r2SCAN+U run on Li2CuW2O8 [P-1] finished: B0 = 92 GPa
DFT (PBEsol) run on Ca2InGe2 [P4/mbm] finished: B0 = 51 GPa
DFT (r2SCAN) run on ZrVSi [P4/nmm] finished: B0 = 153 GPa
DFT (r2SCAN) run on SrSnO3 [R-3] finished: B0 = 124 GPa
DFT (r2SCAN) run on NpBi3 [I4/mmm] finished: B0 = 55 GPa
DFT (r2SCAN) run on MgZr5Ru6 [P-3m1] finished: B0 = 185 GPa
DFT (r2SCAN) run on Zn4Te3S [P-43m] finished: B0 = 55 GPa
DFT (PBEsol) run on HoAu3Al7 [R-3c] finished: B0 = 115 GPa
DFT (r2SCAN) run on DyFe2SiC [Cmcm] finished: B0 = 145 GPa
DFT (r2SCAN) run on CsAg3Te3 [C2/m] finished: B0 = 21 GPa
DFT (r2SCAN) run on KPbBP2O8 [Cc] finished: B0 = 62 GPa
DFT (r2SCAN) run on Gd2Cu2As3O [P2_1/m] finished: B0 = 89 GPa
DFT (r2SCAN) run on ZrRh2Au [P4/mmm] finished: B0 = 210 GPa
DFT (r2SCAN) run on trirutile Cr2TeO6 finished: B0 = 223 GPa
DFT (r2SCAN) run on Hf3SiO [Cmcm] finished: B0 = 174 GPa
DFT (r2SCAN) run on Ba3(BO3)As [P6_3/mmc] finished: B0 = 49 GPa
DFT (r2SCAN) run on YMoB4 [Pbam] finished: B0 = 221 GPa
r2SCAN+rVV10 run on BaIn4Te7 [Pc] finished: B0 = 22 GPa
DFT (r2SCAN) run on YPd2Al3 [P6/mmm] finished: B0 = 124 GPa
r2SCAN+rVV10 run on MgBeTe2 [I-42d] finished: B0 = 48 GPa
DFT (r2SCAN) run on Y4ZnS3 [R-3m] finished: B0 = 84 GPa
r2SCAN+rVV10 run on beta-PbO [Pbcm] finished: B0 = 29 GPa [expt.: bulk modulus = 22.7 GPa (massicot, single crystal, isothermal, single-crystal XRD compression)]
DFT (r2SCAN) run on Zr6Co16Ge7 [Fm-3m] finished: B0 = 175 GPa
r2SCAN+D4 run on Tb2CF2 [P-3m1] finished: B0 = 131 GPa